Compound  Symmetry  Case  Functional  Remark  Result  observed
Cu₂CdTiS₄  I4̄2m  under biaxial strain of -2.25% in the (110) plane, other dimensions fixed  PBEsol  -  lowest zone-center optical phonon frequency (negative if imaginary) 46.00 cm^-1  -
chalcopyrite CuBSe₂  -  -  r2SCAN  -  density ρ 5.703 g/cm^3; mean nearest-neighbour distance 2.163 Å; lattice parameter a 5.289 Å; c-axis lattice parameter 9.670 Å; B-site bond length averaged over the 4 nearest neighbours 2.090 Å  -
Na₂PF  P3  +1.5% axial strain along [0001] at fixed cross-section  SevenNet-l3i5 (machine-learned potential)  -  axial stress under uniaxial loading (tensile positive) 1.725 GPa  -
B2 CoAl  Pm3̄m  using the CoFe cell parameters  r2SCAN  -  density of states within about 0.2 eV of the Fermi energy 0.389 states/eV per atom; Fermi-surface average of v_F 3.410 10⁵ m/s; near-E_F spin polarization 59.69 %; maximum local spin moment 0.170 Bohr magnetons  -
Pb₉TiO₁₁  P4  under biaxial strain of -0.75% in the (001) plane  PBE+D3(BJ)  -  directional harmonic mean hole mass ⟨1/m_h*⟩⁻¹ 1.627 mₑ; total energy per atom referenced to zero strain 0.468 meV per atom; mean in-plane stress σ_∥ (positive = tensile) -0.684 GPa  -
ScAuZn  Cmcm  -  PET-OMat-S (machine-learned potential)  -  heat of formation -0.62 eV per atom  -
InGa  C2/m  -  PBE  doubtful: it includes the strain energy of another functional's geometry  energy relative to the CsCl-type phase 9.18 meV per atom  -
TiS₂  I4̄2d  -  PBEsol  -  calculated E_g 1.36 eV  TiS2 (C6 (CdI2 type), P-3m1): optical gap 0.7 eV (298 K, near-stoichiometric, slightly Ti-rich)
NaLiCr₂F₈  Immm  -  PET-OMat-S (machine-learned potential)  -  average volume per atom 12.6 Å^3/atom  -
K₂NaNi₂F₇  I4/mmm  -  r2SCAN  -  magnetization M 0.00 μB per atom  -
Lu4Ti3O12  R-3  -2% biaxial strain in the (0001) plane  PBEsol  doubtful  directional harmonic mean hole mass ⟨1/m_h*⟩⁻¹ 1.690 mₑ  -
H₂InFeO₄  Pm  -  MACE-MPA-0 (machine-learned potential)  not the ground state  lowest zone-center optical phonon frequency (negative if imaginary) 119.3 cm^-1  -
GeS  -  free-standing 2D crystal, +1.2% in-plane biaxial strain  LDA  -  calculated E_g 1.68 eV  -
Hf₂TiNbO₈  Cm  -  PBEsol  -  magnetization M 0.04 μB per atom  -
Ga2Al2AsSb3  R3m  -1.5% biaxial strain in the (0001) plane, other dimensions held  PBEsol  -  mean nearest-neighbour distance 2.558 Å; distance from arsenic to the closest atom in its first coordination shell 2.450 Å; distance from arsenic to the furthest atom in its first coordination sphere 2.532 Å  -
PbGeCSi  R3m  P = 16 GPa  PBEsol  -  lattice parameter a 3.019 Å; c-axis lattice parameter 23.68 Å; density ρ 8.526 g/cm^3; mean nearest-neighbour distance 2.104 Å; distance from silicon to the closest atom in its first coordination shell 1.809 Å; distance from silicon to the furthest atom in its first coordination sphere 1.809 Å  -